DFT results

compound & space group & system & method & remark & result \\
\hline
AlZn$_{2}$CaSi & - & (100) film, ~12 Å slab cut parallel to {100} of the tetragonal parent structure, with Li occupying the outermost Ca sites & PBEsol & - & DOS near E$_{F}$ (about ±0.2 eV) 0.258 states/eV per atom \\
PdCoSi$_{4}$(11-20) & R-3m & t$_{film}$ = 7.7 Å & r²SCAN & - & DOS near E$_{F}$ (about ±0.2 eV) 0.375 states/eV per atom \\
SnAg$_{2}$Pd$_{3}$(0 1 0) & Cmmm & t$_{film}$ = 6.1 Å & PBEsol & - & DOS near E$_{F}$ (about ±0.2 eV) 0.274 states/eV per atom \\
Ag$_{2}$LaCa$_{2}$Ge$_{2}$(11-20) & R-3m & t$_{film}$ = 11.4 Å & r2SCAN+SOC & - & DOS near E$_{F}$ (about ±0.2 eV) 0.447 states/eV per atom \\
Hf2TaS5Te & Cm & sheet, 2 layers & LDA & - & DOS near E$_{F}$ (about ±0.2 eV) 0.359 states/eV per atom \\
Pd$_{4}$Ti$_{3}$(1 0 1) & I4/mmm & t$_{film}$ = 9.6 Å & rev-vdW-DF2 & - & DOS near E$_{F}$ (about ±0.2 eV) 0.770 states/eV per atom \\
Zr3O2 & R-3c & (10-11) surface, 13.8 Å film & r2SCAN+D3(BJ) & - & DOS near E$_{F}$ (about ±0.2 eV) 0.439 states/eV per atom \\
Al$_{2}$GaCo$_{3}$(1 1 0) & P4/mmm & t$_{film}$ = 6.0 Å & PBEsol & - & DOS near E$_{F}$ (about ±0.2 eV) 0.933 states/eV per atom \\
Cu$_{2}$CoRu(1 1 0) & P4/mmm & t$_{film}$ = 5.3 Å & HSE06 & - & DOS near E$_{F}$ (about ±0.2 eV) 0.336 states/eV per atom; DOS spin polarization near E$_{F}$ -10.93 %; highest spin magnetic moment among all atomic sites 2.158 μ_B \\
AlAu(1 0 0) & I4/mcm & t$_{film}$ = 13.1 Å & HSE03+SOC & - & DOS near E$_{F}$ (about ±0.2 eV) 0.248 states/eV per atom \\
PtNiZn3 & C2/c & (110) surface, 8.2 Å film & PBEsol & - & DOS near E$_{F}$ (about ±0.2 eV) 0.374 states/eV per atom \\
RhLaPF(1 0 1) & P4/nmm & t$_{film}$ = 10.7 Å & r²SCAN & - & DOS near E$_{F}$ (about ±0.2 eV) 0.296 states/eV per atom \\
CrV$_{3}$Se$_{8}$ & R-3m & sheet, 2-layer & HSE03 & doubtful: the cells may be in different spin or electronic states, so their differences needn't come from the stated change & DOS near E$_{F}$ (about ±0.2 eV) 0.197 states/eV per atom; DOS spin polarization near E$_{F}$ 46.70 %; highest spin magnetic moment among all atomic sites 2.934 μ_B \\
BiSnInMg(1 1 0) & P4mm & t$_{film}$ = 14.6 Å & LDA & doubtful & DOS near E$_{F}$ (about ±0.2 eV) 0.419 states/eV per atom \\
Ir2ZnAl & Fm-3m & (110) surface, 6.3 Å film & HISS+SOC & doubtful & DOS near E$_{F}$ (about ±0.2 eV) 0.340 states/eV per atom \\
TiCrAs & P-62m & (10-10) surface, 17.0 Å film & r²SCAN & doubtful & DOS near E$_{F}$ (about ±0.2 eV) 0.588 states/eV per atom; DOS spin polarization near E$_{F}$ 22.83 %; highest spin magnetic moment among all atomic sites 3.227 μ_B \\
WSb2S & C2/m & (010) surface, 6.4 Å film & PBEsol & - & DOS near E$_{F}$ (about ±0.2 eV) 0.479 states/eV per atom \\
orthorhombic perovskite sodium iron trifluoride(0 0 1) & - & t$_{film}$ = 8.1 Å & WC & - & DOS near E$_{F}$ (about ±0.2 eV) 0.588 states/eV per atom; DOS spin polarization near E$_{F}$ -100 %; highest spin magnetic moment among all atomic sites 3.661 μ_B \\
ScCrAs2 & R-3m & - & r²SCAN & - & DOS near E$_{F}$ (about ±0.2 eV) 0.117 states/eV per atom; DOS spin polarization near E$_{F}$ -7.61 %; highest spin magnetic moment among all atomic sites 3.179 μ_B \\
RuMoGe$_{4}$(0 1 0) & P2$_{1}$/m & t$_{film}$ = 5.2 Å & r²SCAN & - & DOS near E$_{F}$ (about ±0.2 eV) 0.453 states/eV per atom \\
AlRu$_{2}$La$_{2}$ & Immm & - & HSE06 & - & DOS near E$_{F}$ (about ±0.2 eV) 0.462 states/eV per atom \\
Ga$_{2}$Ti$_{3}$Hf(0 1 0) & Pmc2$_{1}$ & t$_{film}$ = 8.3 Å & r2SCAN+SOC & - & DOS near E$_{F}$ (about ±0.2 eV) 1.444 states/eV per atom \\
vanadium digermanide(1 0 0) & I4/mmm & t$_{film}$ = 4.9 Å & r²SCAN & - & DOS near E$_{F}$ (about ±0.2 eV) 0.778 states/eV per atom \\
Fe$_{2}$LaSi & R-3m & - & PBEsol+SOC & - & DOS near E$_{F}$ (about ±0.2 eV) 0.731 states/eV per atom; highest spin magnetic moment among all atomic sites 1.541 μ_B; largest absolute orbital contribution to an atom's magnetic moment 0.029 μ_B \\
AgTi$_{3}$Te$_{6}$(11-20) & R-3 & t$_{film}$ = 9.8 Å & r²SCAN & - & DOS near E$_{F}$ (about ±0.2 eV) 0.497 states/eV per atom \\
IrRuSrSi$_{2}$(1 0 0) & I-4m2 & t$_{film}$ = 8.3 Å & PBEsol & - & DOS near E$_{F}$ (about ±0.2 eV) 0.615 states/eV per atom \\
ThSi2 & P6/mmm & (10-11) surface, 10.7 Å film & GAM & doubtful & DOS near E$_{F}$ (about ±0.2 eV) 0.687 states/eV per atom \\
GaCuAuSc(1 1 0) & F-43m & t$_{film}$ = 6.7 Å & HSE06 & - & DOS near E$_{F}$ (about ±0.2 eV) 0.361 states/eV per atom \\
Cu$_{7}$Ni$_{3}$ & C2/m & - & MS-PBEl & - & DOS near E$_{F}$ (about ±0.2 eV) 0.636 states/eV per atom \\
Y$_{6}$MnSn$_{2}$ & P-62m & (10-10) facet, thickness t = 7.0 Å & r²SCAN & - & DOS near E$_{F}$ (about ±0.2 eV) 0.604 states/eV per atom; DOS spin polarization near E$_{F}$ -63.86 %; highest spin magnetic moment among all atomic sites 4.064 μ_B \\
NbTaSc$_{2}$Ge$_{2}$(0 0 1) & P-4m2 & t$_{film}$ = 22.1 Å & v2-sregTM & - & DOS near E$_{F}$ (about ±0.2 eV) 0.871 states/eV per atom \\
Al$_{2}$AgZr$_{2}$(1 0 0) & P4/mbm & t$_{film}$ = 13.2 Å & r²SCAN & - & DOS near E$_{F}$ (about ±0.2 eV) 0.541 states/eV per atom \\